a model fitted to full electron-phonon transport (PBEsol, on bands fitted to HSE06's) predicts that ErITe [Pmmn] has a peak n-type power factor (PF) of 6 μW/(cm K²).
a model fitted to full electron-phonon transport (PBEsol, on bands fitted to HSE06's) gives SSeSi [Pmmn] (carriers: electrons) a peak n-type power factor (PF) of 7 μW/(cm K²).
a model fitted to full electron-phonon transport (PBEsol, on bands fitted to HSE06's) gives Cu2InGaO4 [P-3m1] a peak n-type power factor (PF) of 6 μW/(cm K²).